First-principles data

Q: What does DFT-r2SCAN give for GeIr2O6 [Pnma, No. 62] (no spin)?
A: The density is 9.74 g/cm³, the cohesive energy is 5.01 eV/atom and the states at Fermi level is 0.246 per eV per atom.

Task: estimate the r2SCAN+U result for CuCd4O5 [I4/m, No. 87].
Answer: density 7.98 g/cm³ and energy above competing phases 69 meV/atom

Task: estimate the DFT-r2SCAN result for Fe3Zn [Fm-3m].
Answer: density 7.96 g/cm³, energy above competing phases 55 meV/atom, cohesive energy 3.82 eV/atom and states at Fermi level 0.37 per eV per atom

Q: What does DFT-r2SCAN give for MoTcC2 [R-3m, No. 166]?
A: The density is 8.97 g/cm³, the energy above competing phases is 259 meV/atom, the cohesive energy is 6.63 eV/atom and the states at Fermi level is 0.35 per eV per atom.

Task: estimate the r2SCAN+U result for BaMnTaO5 [Pnma, No. 62].
Answer: density 6.76 g/cm³ and energy above competing phases 77 meV/atom

Q: What does r2SCAN+rVV10 give for CuCoSe2 [P63mc]?
A: The density is 6.85 g/cm³, the cohesive energy is 3.80 eV/atom and the states at Fermi level is 0.187 per eV per atom.

Task: estimate the DFT-r2SCAN result for Fe2GaAl5 [Cmmm] (no spin).
Answer: density 4.29 g/cm³ and cohesive energy 3.97 eV/atom

Task: estimate the DFT-r2SCAN result for BiAlO3 [Pca2_1, No. 29].
Answer: density 6.04 g/cm³, energy above competing phases 73 meV/atom and cohesive energy 5.11 eV/atom
Experimentally, BiAlO3 (perovskite, R3c) has a density of 8.201 g/cm³ (from unit-cell volume).

Task: estimate the r2SCAN+rVV10 result for Zr11P4S24 [C2/m].
Answer: density 3.61 g/cm³, energy above competing phases 36 meV/atom and cohesive energy 5.45 eV/atom

Task: estimate the DFT-r2SCAN result for In2WN2 [P6_3/mmc, No. 194].
Answer: density 9.54 g/cm³, cohesive energy 4.75 eV/atom and states at Fermi level 0.26 per eV per atom

Task: estimate the DFT-r2SCAN result for W4CrFePtCu [P-1, No. 2].
Answer: density 15.64 g/cm³ and energy above competing phases 88 meV/atom

Q: What does DFT-r2SCAN give for Fe3SnSi [Pm, No. 6]?
A: The density is 6.55 g/cm³, the energy above competing phases is 44 meV/atom, the cohesive energy is 4.51 eV/atom and the states at Fermi level is 0.39 per eV per atom.

Task: estimate the DFT-r2SCAN result for SrZn2O3 [Immm].
Answer: density 5.98 g/cm³, energy above competing phases 32 meV/atom and cohesive energy 4.25 eV/atom

Q: What does DFT-r2SCAN give for NaScTe2 [P-3m1, No. 164]?
A: The density is 4.61 g/cm³, the energy above competing phases is -88 meV/atom and the cohesive energy is 3.82 eV/atom.

Q: What does DFT-r2SCAN give for MnCoAl [P-3m1, No. 164]?
A: The density is 6.28 g/cm³, the cohesive energy is 4.20 eV/atom and the states at Fermi level is 0.362 per eV per atom.

Task: estimate the DFT-r2SCAN result for La2Zn2BN3 [Imm2, No. 44].
Answer: density 5.83 g/cm³, energy above competing phases 99 meV/atom, cohesive energy 5.02 eV/atom and states at Fermi level 0.06 per eV per atom

Q: What does DFT-r2SCAN give for Cu3SiO5 [I-42m, No. 121]?
A: The density is 4.71 g/cm³, the energy above competing phases is 40 meV/atom and the cohesive energy is 4.88 eV/atom.

Q: What does DFT-r2SCAN give for Y2MoFe3 [R-3m, No. 166]?
A: The density is 7.00 g/cm³, the energy above competing phases is 106 meV/atom, the cohesive energy is 4.55 eV/atom and the states at Fermi level is 0.90 per eV per atom.

Task: estimate the DFT-r2SCAN result for CaZrO [P-3m1].
Answer: density 4.41 g/cm³, energy above competing phases 357 meV/atom, cohesive energy 5.33 eV/atom and states at Fermi level 0.43 per eV per atom

Task: estimate the DFT-r2SCAN result for wurtzite GeSi [P63mc].
Answer: density 3.93 g/cm³ and cohesive energy 4.25 eV/atom

Q: What does DFT-r2SCAN give for InGa3O6 [Pna2_1, No. 33]?
A: The density is 6.27 g/cm³, the energy above competing phases is 22 meV/atom and the cohesive energy is 4.80 eV/atom.

Q: What does DFT-r2SCAN give for NbV4Ga3 [Cmmm, No. 65]?
A: The density is 7.22 g/cm³, the cohesive energy is 4.42 eV/atom and the states at Fermi level is 0.615 per eV per atom.

Task: estimate the DFT-r2SCAN result for CuAl3O5 [P-3m1].
Answer: density 4.36 g/cm³, energy above competing phases 36 meV/atom and cohesive energy 6.03 eV/atom

Task: estimate the DFT-r2SCAN result for AuGeN [P63mc].
Answer: density 10.80 g/cm³, energy above competing phases 92 meV/atom and cohesive energy 4.03 eV/atom

Q: What does r2SCAN+rVV10 give for Cu2Hg2O5 [P2/c, No. 13]?
A: The density is 7.96 g/cm³, the energy above competing phases is 161 meV/atom and the cohesive energy is 3.09 eV/atom.

Task: estimate the r2SCAN+rVV10 result for NaHg4SbTe3 [I-4c2].
Answer: density 8.29 g/cm³, cohesive energy 1.85 eV/atom and states at Fermi level 0.033 per eV per atom

Q: What does DFT-r2SCAN give for Al2WO5 [P-1, No. 2]?
A: The density is 6.36 g/cm³, the energy above competing phases is 97 meV/atom and the cohesive energy is 6.44 eV/atom.

Q: What does DFT-r2SCAN give for Li6Mn2ON2S [R3m, No. 160]?
A: The density is 2.92 g/cm³, the energy above competing phases is 112 meV/atom and the cohesive energy is 3.67 eV/atom.

Q: What does r2SCAN+rVV10 give for SbSiSe4 [P-1, No. 2]?
A: The density is 4.25 g/cm³, the energy above competing phases is 47 meV/atom and the cohesive energy is 3.40 eV/atom.

Task: estimate the DFT-r2SCAN result for Zr2Mn5Sn3 [R3m, No. 160].
Answer: density 7.25 g/cm³, energy above competing phases 124 meV/atom, cohesive energy 3.89 eV/atom and states at Fermi level 0.37 per eV per atom

Task: estimate the DFT-r2SCAN result for Bi4O7 [P-1, No. 2].
Answer: density 9.14 g/cm³, energy above competing phases -14 meV/atom and cohesive energy 3.80 eV/atom

Task: estimate the DFT-r2SCAN result for Os2TaAl [P4/mmm, No. 123].
Answer: density 16.51 g/cm³, cohesive energy 7.58 eV/atom and states at Fermi level 0.011 per eV per atom